According to BEEF-vdW on rev-vdW-DF2 geometries, an ordered monolayer of the thiol C6H6S (R-SH → RS* + ½ H2, R = phenyl) on bare RuAl(110) (3.19 molecules per nm², 2 per cell) (remark: not checked against measurements; r2SCAN+rVV10's magnetism here may be an artefact) has a Φ_bare of 4.91 eV.

According to DFT (r2SCAN), interstitial O near the interface of Hf0.5Zr0.5O2/SiO2 on Si(001) (1.9 Å into the amorphous Hf0.5Zr0.5O2 from interface 3, the second interface of SiO2 with Hf0.5Zr0.5O2, bonded to 1 Hf + 1 O + 1 Zr at charge 0, bonded to 1 Hf + 1 Zr at charge -2, Fermi level at the VBM of Si, against O2 molecules) (remark: one site in one model; not converged with the cell's size; not checked against measurements) has an E_form(q = 0) of 0.61 eV.